Computed values

r2SCAN run on Bi1 Se6 Si2 (space group No. 2) finished: net magnetic moment μ = 0.0 μB/atom
r²SCAN+rVV10 run on Sb3Te7 (space group P1) finished: net magnetic moment μ = 0.0 μB/atom